DFT results

| Crystal | Symmetry | System | Method | Remark | Result | measured |
|---|---|---|---|---|---|---|
| Ga4Al4N5As3 | Cm | neutral Al vacancy (V_Al) (next to 4 N), supercell of 32 atoms | PBEsol | - | maximum change in position of a host atom 2.426 Å | - |
| V7Cr | I4/mmm | (100) surface, 4.2 Å film | HSE06 | doubtful: it includes the strain energy of another functional's geometry | surface energy γ 2.78 J/m^2 | - |
| ZrPd2Si2 | Cmc21 | (010) surface, 11.2 Å film | HSE06 | doubtful: it includes the strain energy of another functional's geometry | surface energy γ 1.94 J/m^2 | - |
| hexagonal gadolinium sesquioxide | - | Mo substitutional on Gd (Mo_Gd), 1 in every 12 substituted | PBEsol | - | theoretical widest DOS gap near the Fermi level E_F 1.421 eV; theoretical occupied-unoccupied gap 0.894 eV | undoped Gd2O3 (Ia-3): band gap 5.2 eV |
| MnP-type tungsten monophosphide | Pnma | Ag substitutional on W (Ag_W), 1 in every 16 substituted | HSE06 | - | average DOS within approximately ±0.4 eV of the Fermi level 0.327 states/eV per atom | - |
| Na2BiSbTe4 | P2/m | Si substituting for Sb, 1 in 4 | DD-RSH-CAM | - | theoretical widest DOS gap near the Fermi level E_F 0.501 eV; total spin moment per cell 1 μ_B; maximum local spin moment 0.154 μ_B | - |
| SrAg2Bi2 | P4/nmm | - | PBEsol | - | formation energy per atom -0.35 eV/atom | - |
| Nb12Bi3Sb | Fm-3 | - | r2SCAN | - | density ρ 10.20 g/cc; average distance from each atom to its closest neighbor 2.732 Å; unit-cell parameter a 10.67 Å; average nearest-neighbor distance around Bi (CN = 12) 2.991 Å; average nearest-neighbor distance around Sb (CN = 12) 2.953 Å | - |